Computed values

MgHfSn2 (space group R-3m) by r2SCAN => interband contribution to ε_2 at 3 eV 26, interband contribution to ε_2 at 5 eV 5.3
K3InNp2O9 (space group P-3m1) by r2SCAN+U => E_f -2.58 eV atom⁻¹